DFT results

adsorbate-free Rh(111), Cl atom (bonded to Al, and to Rh of the surface) of intact adsorbed AlMeCl2, 1.01 nm⁻² coverage | PBEsol ΔSCF on r2SCAN+rVV10 geometries (remark: not checked against measurements) | core-level Cl 2p3/2 binding-energy shift (relative to Cl bonded to Al in gaseous AlMeCl2, after adding the adsorbate-free surface's work function): -2.06 eV
C54 TiSi2 [Fddd], Pt migration by the vacancy mechanism, path: the lowest for long-range travel along one line, on Ti's site, paired with a vacancy of Ti | GGA-PBEsol (remark: not checked against measurements) | diffusion barrier: 4.42 eV